Simulation summary

Compound & Symmetry & Case & Functional & Lattice thermal conductivity [W/(m K)] & Isotopically pure lattice thermal conductivity [W/(m K)] & Lattice thermal conductivity in 100 nm grains [W/(m K)] & Lattice thermal diffusivity [mm²/s] & Isochoric heat capacity [MJ/(m³ K)] & Heat capacity weighted anharmonic linewidth percent of frequency \\
\hline
N$_{2}$O$_{3}$Ti$_{3}$ & Cmcm & absolute temperature 300 K & r2SCAN meta-GGA & 10 & 10 & 6.0 & 3.8 & 2.61 & 2.8 \\